* Mg2CdZnO4 (Cm): MACE-MPA-0 (machine-learned potential) lowest zone-center optical phonon frequency (negative if imaginary) 73.86 cm-1
* Ta3Ni4 (I4/mmm): GGA-PBEsol lowest zone-center optical phonon frequency (negative if imaginary) 78.34 cm-1
* SnPb₂STe₂ (P3̄m1, trigonal): GGA-PBEsol lowest zone-center optical phonon frequency (negative if imaginary) 39.85 cm-1
* Mo₃NbTa₂ (P4/mmm, tetragonal): PET-OMat-S (machine-learned potential) lowest zone-center optical phonon frequency (negative if imaginary) 66.63 cm-1
* CuTaTi (P4/nmm, tetragonal): EAM (force field) lowest zone-center optical phonon frequency (negative if imaginary) 87.88 cm-1
* CuPd₂Hf (Pmmn, orthorhombic): PET-OMAD-S (machine-learned potential) lowest zone-center optical phonon frequency (negative if imaginary) 89.49 cm-1
* VMoW₂O₈ (Cmmm, orthorhombic): GGA-PBEsol (remark: doubtful) lowest zone-center optical phonon frequency (negative if imaginary) -222.2 cm-1
* Cu2SiSe4 (I-42m): PET-OMat-S (machine-learned potential) lowest zone-center optical phonon frequency (negative if imaginary) 70.23 cm-1
* Cr2PdTe6 (P-31m): rVV10 lowest zone-center optical phonon frequency (negative if imaginary) 57.29 cm-1
* SnTi₂N (R3m, rhombohedral): PET-MAD-S 1.6 (machine-learned potential) lowest zone-center optical phonon frequency (negative if imaginary) 96.37 cm-1
* GaZn₈Au₆ (R3̄, rhombohedral): PET-OMAD-S (machine-learned potential) lowest zone-center optical phonon frequency (negative if imaginary) 31.08 cm-1
* SnPb₃MgS₅ (R3m, rhombohedral): PET-MAD-S 1.6 (machine-learned potential) lowest zone-center optical phonon frequency (negative if imaginary) 33.15 cm-1
* InRuZr₆ (R3̄, rhombohedral): GGA-PBEsol lowest zone-center optical phonon frequency (negative if imaginary) 91.92 cm-1
* In₂V₄CN (P3̄m1, trigonal): GGA-PBEsol lowest zone-center optical phonon frequency (negative if imaginary) 68.96 cm-1
* Zn₂LaMg₂ (I4/mmm, tetragonal): GGA-PBEsol lowest zone-center optical phonon frequency (negative if imaginary) 95.31 cm-1
* AlLa₆Te₂ (P6̄2m, hexagonal): PET-MAD-S 1.6 (machine-learned potential) lowest zone-center optical phonon frequency (negative if imaginary) 11.48 cm-1
* RbK4CuSb2 (R-3m): GGA-PBEsol lowest zone-center optical phonon frequency (negative if imaginary) 38.02 cm-1
* CuZr₄As (P4/mcc, tetragonal): MACE-MPA-0 (machine-learned potential) lowest zone-center optical phonon frequency (negative if imaginary) 93.45 cm-1
* AlCo₂Mo (P4/mmm, tetragonal): GGA-PBEsol lowest zone-center optical phonon frequency (negative if imaginary) 176.3 cm-1
* Co₈V (I4/mmm, tetragonal): MACE-MPA-0 (machine-learned potential) lowest zone-center optical phonon frequency (negative if imaginary) 161.7 cm-1
* V2CS (R-3m): r²SCAN lowest zone-center optical phonon frequency (negative if imaginary) 195.1 cm-1
* FeNaH₃ (P6₃/mmc, hexagonal): GGA-PBEsol lowest zone-center optical phonon frequency (negative if imaginary) 77.98 cm-1
* AlZn₂Ba (R3̄m, rhombohedral): SevenNet-l3i5 (machine-learned potential) lowest zone-center optical phonon frequency (negative if imaginary) 67.62 cm-1
* AlAg₄Au₅ (P4/mmm, tetragonal): EAM (force field) (remark: doubtful: it relaxed to a cell whose proportions differ from the given one's by over 8%) lowest zone-center optical phonon frequency (negative if imaginary) 26.73 cm-1